Computed values

We ran DD-PBE0 on HSE06 geometries on a complex of Mg replacing Al and F replacing O in θ-aluminium oxide (space group C2/m, monoclinic) (charge state -1, S = 1/2, at the O site coordinated by 3 Al (mean bond length 1.83 Å) and the Al site coordinated by 6 O (mean bond length 1.93 Å), approximately C1 symmetry) (remark: this charge is never the stable one) and found that its net spin on all the Al atoms is 0.55 electrons, its net spin on all the F atoms is 0.09 electrons, its net spin on all the Mg atoms is 0.02 electrons and its net spin on all the O atoms is 0.34 electrons.
We ran HSE06 on a complex of Li replacing Al and Ge replacing Al in AlN (aluminum nitride) (q = +1, S = 1, approximate C1 symmetry) (remark: the ground state is unsure) and found that its net spin on all the Al atoms is 0.00 electrons, its net spin on all the Ge atoms is 0.00 electrons, its net spin on all the Li atoms is 0.07 electrons and its net spin on all the N atoms is 1.93 electrons.